DFT results

[HSE06] WSe2 (2H, freestanding monolayer, 2% biaxial compression) with N in place of one Se atom (remark: not checked against measurements): E_form (neutral, N2(g) and Se(s) reservoirs) = 1.39 eV
[HSE06] Sb on S's site in free-standing monolayer 2H-MoS2 (remark: a lower bound, as the guest's own compounds aren't counted; not checked against measurements): neutral defect formation energy under Mo-rich conditions, with μ_Sb referenced to solid Sb = 1.05 eV, neutral defect formation energy under S-rich conditions, with μ_Sb referenced to solid Sb = 2.51 eV
[r²SCAN+rVV10] Pd on W's site in free-standing monolayer 2H-WS2 (remark: not checked against measurements): neutral formation energy relative to fcc Pd and bcc W = 4.93 eV